When an O atom (bonded to 4 In at 2.11 to 2.39 Å) in amorphous In-Ga-Zn-O (In:Ga:Zn = 5:1:6) (pristine, quenched model 6) is calculated with HSE06 on r2SCAN geometries (remark: such values missed their lab check; a learned potential made the glass), the quadrupole coupling C_Q of ¹⁷O is -3.62 MHz.

When N on O's site next to Ti on Mg's site in MgO (space group Fm-3m) (charge -1, spin 1, about C2 symmetry, nucleus: O with 6 Mg at 2.09 to 2.12 Å, 4.71 Å from the atom with the most spin, mean of 4 alike) is calculated with r2SCAN on HSE06 geometries, the quadrupole coupling eQVzz/h of ¹⁷O is 0.12 MHz and the net spin on the atom (in its Voronoi cell) is 0.001 electrons.

When a complex of beryllium on the gallium site and aluminum on the gallium site in wurtzite GaN (charge 0, spin 1/2, about Cs symmetry, nucleus: Ga with 4 N at 1.94 to 1.95 Å, 4.39 Å from the atom with the most spin, mean of 2 alike) is calculated with DD-PBE0 on HSE06 geometries (remark: the isotropic part lacks core polarization), the isotropic ⁶⁹Ga hyperfine coupling a is -7.15 MHz and the axial ⁶⁹Ga hyperfine coupling b (A∥ = a + 2b) is 0.81 MHz.

We ran r2SCAN+rVV10 on SnO (space group #129) (litharge structure, in tension along [001], other stresses relaxed) and found that its strain energy (at 1% tensile strain) is 0.2 meV/atom, its strain energy (at 2.5% tensile strain) is 1.1 meV/atom, its strain energy (at 5% tensile strain) is 4.0 meV/atom, its strain energy (at 5.6% tensile strain) is 4.8 meV/atom, its strain energy (at 6.2% tensile strain) is 5.7 meV/atom and its strain energy (at 7.5% tensile strain) is 7.8 meV/atom.

We ran PBEsol at r2SCAN's lattice on Al on Y's site next to Hf on Y's site in cubic Y2O3 (space group Ia-3) (charge 0, C1 symmetry, local vibrational mode: the 2nd highest of 2 found about its light atoms, mainly a stretch of O-Al) (remark: its lab check passed, but had no case like this) and found that its harmonic wavenumber is 635 cm-1.

We ran HSE06 on r2SCAN geometries on an In atom (bonded to 6 O; 2.92 Å from the defect) at interstitial H (charge -1; as a hydroxyl; nearest metals Zn at 2.5 Å, Zn at 2.5 Å, Zn at 2.6 Å, Zn at 2.7 Å and In at 2.9 Å) in amorphous InZnO_x (In/Zn = 1/5) (remark: such values missed their lab check, which had only other elements; a learned potential made the glass; it may ionize in a larger cell; metals trap two of the electrons, and in HSE06 such forms are almost never as stable as charge +1; includes a lasting rearrangement of the glass) and found that its quadrupole coupling C_Q of ¹¹⁵In is -153 MHz.

We ran PBEsol on HSE06 geometries on a complex of titanium on the hafnium site and strontium on the hafnium site in baddeleyite-type HfO2 (charge -1, spin 1/2, about C1 symmetry, nucleus: Hf with 7 O at 2.04 to 2.21 Å, 2.16 Å from the atom with the most spin) (remark: this charge is never the stable one; the isotropic part lacks core polarization) and found that its isotropic ¹⁷⁷Hf hyperfine coupling a is -9.38 MHz and its axial ¹⁷⁷Hf hyperfine coupling b (A∥ = a + 2b) is -0.43 MHz.

We ran r2SCAN+rVV10 on a C atom (in C6H15O6Si; bonded to H, 2 O and C) of the adsorbed product of the step O-Si(OEt)3* + O3 → O-Si(OEt)2(OCHMe-OOOH)* (earlier: Si(OEt)4 binds at O-H and loses OEt as EtOH) on silanol-terminated SiO2 (α-cristobalite, (101) face) with 4.9 single ≡Si–OH sites per nm² (0.61 nm⁻² coverage) (remark: the product may have lower forms) and found that its bond length C-H is 1.09 Å, its bond length C-O is 1.41 Å, its bond length C-C is 1.51 Å and its height above the adsorbate-free surface's top heavy atom is 2.1 Å.

We ran rev-vdW-DF2 on an individual Ru atom on an uncovered InP(110) substrate (not restricted to non-reactive adsorption) (remark: the same calculation in r2SCAN+rVV10 missed its lab check; it reacts with the surface, and a lower structure may well be missing) and found that its binding energy against the free atom (positive if bound) is 5.79 eV.

We ran LAK ΔSCF on r2SCAN geometries on a Ga atom (with a share of the trapped electrons; neighbours O at 1.89, 1.91 and 2.04 Å; nearest metal Zn at 2.62 Å; 1.51 Å from the defect) at an O vacancy (charge 0; the missing O was bonded to 2 Ga and 1 Zn; nearest metals Ga at 1.5 Å, Zn at 1.8 Å, In at 2.5 Å, Ga at 3.0 Å and Zn at 3.2 Å) in amorphous In-Ga-Zn-O (In:Ga:Zn = 2:3:1) (remark: not checked against measurements; a learned potential made the glass) and found that its core-level Ga 2p binding-energy shift (relative to its element's mean in the defect-free film) is -0.74 eV.

When the reaction HfH(NH2)CpCl* → HfH(NH2)Cl* + (Cp)* on Hf/N-terminated HfN(100) is calculated with rev-vdW-DF2, the Hf-C distance in the transition state (breaking bond) is 2.81 Å, the magnitude of the transition state's imaginary frequency (rigid slab) is 36 cm-1, the net Bader charge on the adsorbate in the transition state is -0.83 e and the zero-point correction to the forward barrier is -0.06 eV.

When Ni3Si (space group #221) (L1₂, sheared along [11-2] on (111), normal and other shear stresses relaxed) is calculated with RPBE (remark: past the first instability in r2SCAN), the true shear stress (at 7% shear strain) is 4.97 GPa, the true shear stress (at 10.5% shear strain) is 6.45 GPa, the true shear stress (at 14% shear strain) is 7.21 GPa, the true shear stress (at 15.9% shear strain) is 7.33 GPa, the true shear stress (at 17.5% shear strain) is 7.25 GPa and the true shear stress (at 19.2% shear strain) is 6.98 GPa.

When a single Ti atom adsorbed on Al(111) at a biaxial strain of −3% is calculated with RPBE (remark: not checked against measurements; functionals disagree on its spin), the hopping diffusion barrier in the easiest direction is 0.141 eV.

We ran HSE06 on a complex of lanthanum on the aluminum site and germanium on the aluminum site in sapphire (Al2O3) (charge +2, spin 1/2, about C1 symmetry, nucleus: Al with 6 O at 1.78 to 2.03 Å, 1.99 Å from the atom with the most spin) and found that its quadrupole coupling eQVzz/h of ²⁷Al is -5.60 MHz, its field-gradient asymmetry η is 0.70, its net spin on the atom (in its Voronoi cell) is -0.007 electrons, its net s spin on the atom (in its PAW sphere) is -0.002 electrons, its net p spin on the atom (in its PAW sphere) is -0.003 electrons and its net d spin on the atom (in its PAW sphere) is -0.002 electrons.

We ran r2SCAN+rVV10 on an orthorhombic (Pca2_1) ZrO2(001) ferroelectric capacitor with W(110) electrodes at zero bias (thickness 8 cation planes, bcc W matched in-plane to the film, ideal abrupt single-domain model, P measured from the cubic fluorite reference, per outermost cation at the top interface 1/2 O taken out and 1/2 F put in, P directed at the top interface) (remark: not checked against measurements) and found that its out-of-plane zero-field polarization of the structure in the film's middle (counted from cubic fluorite) is 53.4 μC/cm², its electric displacement field in the film's middle is 53.3 μC/cm², its out-of-plane strain in the film's middle (relative to the bulk at the same in-plane lattice) is -0.1 % and its mean out-of-plane polar cation-anion offset in the bulk is 0.29 Å.

We ran DD-PBE0 on HSE06 geometries on a complex of titanium on the gallium site and lithium on the gallium site in monoclinic Ga2O3 (charge 0, spin 1/2, on the Ga site with 4 O at a mean 1.84 Å and the Ga site with 6 O at a mean 2.00 Å, about C1 symmetry, nucleus: Ga with 4 O at 1.83 to 1.86 Å, 3.31 Å from the atom with the most spin) (remark: the isotropic part lacks core polarization) and found that its isotropic ⁶⁹Ga hyperfine coupling a is -14.7 MHz and its axial ⁶⁹Ga hyperfine coupling b (A∥ = a + 2b) is 0.50 MHz.

We ran rev-vdW-DF2 on the band of the Ti-F stretch of F bonded to Ti (one mode per cell) on fluorinated rutile TiO2(110), with 5.2 terminal F and 5.2 bridging F per nm² (1.1 nm² cell) (remark: one of several forms of this termination) and found that its mean length of the stretching bonds is 1.765 Å.

When an O atom (bonded to 4 In; 3.37 Å from the defect) at interstitial H (charge -1; as a hydroxyl; nearest metals Zn at 2.2 Å, In at 2.3 Å, In at 2.6 Å, In at 2.8 Å and In at 3.4 Å) in amorphous InZnO_x (In/Zn = 5/1) is calculated with LAK on r2SCAN geometries (remark: such values missed their lab check; a learned potential made the glass; it may ionize in a larger cell; metals trap two of the electrons, and in HSE06 such forms are almost never as stable as charge +1), the quadrupole coupling C_Q of ¹⁷O is -2.88 MHz.

When RuCl4* dissociating into RuCl3* and Cl* on Ru/Si-terminated RuSi (CsCl type) (110) precovered with 7.2 CH3 per square nanometre (slab area 0.97 × 10⁻¹⁴ cm² per cell) is calculated with optB88-vdW//rev-vdW-DF2 (remark: the same calculation in rev-vdW-DF2 missed its lab check on clean surfaces' barriers; the surface itself rearranges; the layer rearranges into a higher form than its reference, and a lower one may exist; the saddle has no imaginary mode on a rigid slab), the activation barrier from the adsorbed reactant is 0.81 eV.

We ran harmonic transition-state theory on RPBE//rev-vdW-DF2 on the reaction Ir(C2H4)2(acac)* → Ir(C2H4)(acac)* + C2H4* on Ir(111) precovered with 5.0 C2H5 per nm² (1.61 nm² cell, acac: acetylacetonate) (remark: DFT didn't follow the whole path; may be too fast, as any rise to the separated fragments isn't counted; the reactant is unbound in this method, so this means little) and found that its log10 of the forward rate constant in s⁻¹ (200 °C) is -26.1, its log10 of the forward rate constant in s⁻¹ (300 °C) is -19.2 and its log10 of the forward rate constant in s⁻¹ (400 °C) is -14.2.

We ran r2SCAN on single-layer TiOCl2 with the NbOI2-type structure (in a form with the cell's two metals shifted opposite ways, on the polar form's lattice) (remark: not checked against measurements) and found that its energy relative to the polar form is -1.94 meV per 8-atom cell.

We ran r2SCAN on an O atom (bonded to 2 In and 2 Zn; 3.71 Å from the defect) at interstitial H (charge -1; as a hydroxyl; nearest metals Zn at 2.4 Å, Zn at 2.5 Å, In at 2.9 Å, Zn at 3.0 Å and In at 3.1 Å) in amorphous InZnO_x (In/Zn = 1/2) (remark: not checked against measurements; a learned potential made the glass; it may ionize in a larger cell; metals trap two of the electrons, and in HSE06 such forms are almost never as stable as charge +1; includes a lasting rearrangement of the glass; without the cell's charged background, about 0.2 eV higher per unit of positive charge; with the core hole its sign may differ) and found that its initial-state O 1s binding-energy shift (relative to its element's mean in the defect-free film) is -0.23 eV and its initial-state O 1s binding-energy shift (relative to the same atom without the defect) is -0.23 eV.

We ran HSE06 ΔSCF on r2SCAN+rVV10 geometries on an Al atom (bonded to 2 C and Cl, and to F of the surface) of intact adsorbed AlMe2Cl on (0001)-oriented AlN with three-quarters of a monolayer of fluorine atoms, referenced to the topmost aluminum layer (1.00 nm⁻² coverage) (remark: not checked against measurements; the slab has an unscreened polarization field; at best metastable, as a reacted form is lower; a bond of the surface opens) and found that its core-level Al 2p3/2 binding-energy shift (relative to Al bonded to 2 C and Cl in gaseous AlMe2Cl) is 0.75 eV.

We ran harmonic transition-state theory on r2SCAN+rVV10//rev-vdW-DF2 on the reaction CH3OH* → CH3* + OH* on Mo(110) precovered with 8.9 Cl per nm² (1.12 nm² cell) (remark: the same calculation in rev-vdW-DF2 missed its lab check on clean surfaces' barriers; the layer rearranges into a higher form than its reference, and a lower one may exist) and found that its log10 of the forward rate constant in s⁻¹ (200 °C) is -3.7, its log10 of the forward rate constant in s⁻¹ (300 °C) is -1.1, its log10 of the forward rate constant in s⁻¹ (400 °C) is 0.7, its log10 of the backward rate constant in s⁻¹ (300 °C, per site at unit coverages) is -3.6 and its log10 of the reaction probability per collision from the gas (300 °C, if the layer doesn't block it) is -13.7.

We ran r2SCAN+rVV10 + SOC on Al atom adsorbed on the surface of a freestanding 1T-SnS2 monolayer (remark: a shallow level, mostly set by the cell's size; depends on the cell's size; the adatom has sunk in, nearly as a split interstitial; the same atoms are lower as another defect; such values missed their lab check) and found that its transition level above valence band (+1/0) is 1.53 eV, its transition level below conduction band (+1/0) is 0.42 eV and its transition level relative to the vacuum level (+1/0) is -5.58 eV.

When a complex of a hydrogen interstitial defect and fluorine on the oxygen site in ZrSiO4 (space group #141) (charge -1, spin 1/2, about C1 symmetry, nucleus: Si with 1 H at 1.46 Å, 3 O at 1.65 to 1.68 Å and 1 F at 1.96 Å, 3.63 Å from the atom with the most spin) is calculated with HSE06 (remark: the isotropic part lacks core polarization), the principal ²⁹Si hyperfine value (smallest in size) is -60.9 MHz, the principal ²⁹Si hyperfine value (middle in size) is -61.1 MHz and the principal ²⁹Si hyperfine value (largest in size) is -66.5 MHz.

When a C atom (in C7H12NOZr; bonded to 3 H and N; one of 2 alike) of the adsorbed product of the step O-Zr(C5H5)(NMe2)2* + H2O → O-Zr(C5H5)(NMe2)(OH)* + HNMe2 (earlier: ZrCp(NMe2)3 binds at O-H and loses NMe2 as HNMe2) on hydroxylated (0001) surface of hexagonal La2O3 with 10.0 OH groups per nm² (0.83 nm⁻² coverage) is calculated with PBEsol ΔSCF on r2SCAN+rVV10 geometries (remark: its lab check passed, but had no case like this; one of several forms of this termination; the surface is metastable, as it has a lower form; the product may have lower forms; a little less sure, as it converged slowly), the core-level C 1s binding energy (from the vacuum level of the adsorbate-free surface, calibrated to one measured line) is 289.11 eV.

We ran rev-vdW-DF2 on atomic H adsorbed on Al/Co-terminated CoAl(110) precovered with 6.6 CH3 per nm² (slab area 0.91 × 10⁻¹⁴ cm² per cell) (remark: this method missed its lab check on clean surfaces) and found that its formation energy (against H2(g)) is -0.53 eV and its change in adsorption energy from the clean surface (positive if weaker) is 0.21 eV.

We ran r2SCAN on an O atom (bonded to 1 In and 2 Ga; to 1 In and 3 Ga without the defect; 1.51 Å from the defect) at an O vacancy (charge +2; the missing O was bonded to 1 In and 2 Ga; nearest metals Ga at 1.8 Å, Ga at 2.3 Å, In at 2.5 Å, In at 3.1 Å and In at 3.4 Å) in amorphous InGaO_x (In/Ga = 1/1) (remark: not checked against measurements; a learned potential made the glass; without the cell's charged background, about 0.2 eV higher per unit of positive charge; with the core hole its sign may differ) and found that its initial-state O 1s binding-energy shift (relative to its element's mean in the defect-free film) is 0.14 eV and its initial-state O 1s binding-energy shift (relative to the same atom without the defect) is -0.07 eV.

When the gas-phase dissociation S(OH)(OtBu) → S(OtBu) + OH is calculated with r2SCAN-D4//ωB97X-D3(BJ) (remark: not checked against measurements), the bond dissociation energy at 0 K is 2.97 eV.

When the aqueous cleavage of the Ge-O bond of Ge(GeH3)3-OGeH3 (a cluster model of germanium's native oxide) by acid hydrolysis with H3O⁺ (3 further explicit waters, etchant at 1 mol/L, associative path) is calculated with PBE0-D3(BJ)/SMD//B3LYP-D4 (remark: this method missed its lab check; the change with temperature is unreliable; rough, as its top isn't a saddle), the log10 of the Eyring rate per bond in s⁻¹ (80 °C, 1 mol/L of etchant) is 5.7 and the log10 of the Eyring rate per bond in s⁻¹ (160 °C, 1 mol/L of etchant) is 5.4.

We ran r2SCAN ΔSCF on a complex of bismuth at a substitutional site and aluminum at a substitutional site in diamond-cubic Ge (at the measured lattice, charge 0, atom: Al with 3 Ge at 2.42 Å and 1 Bi at 2.68 Å, part of the defect) (remark: such values missed their lab check, which had only other elements; one k-point can split like atoms by about 0.3 eV) and found that its core-level Al 2p binding-energy shift (relative to Al on Ge's site at charge -1) is 0.46 eV, its initial-state part of the Al 2p shift (relative to Al on Ge's site at charge -1) is 0.48 eV and its final-state (screening) part of the Al 2p shift (relative to Al on Ge's site at charge -1) is -0.02 eV.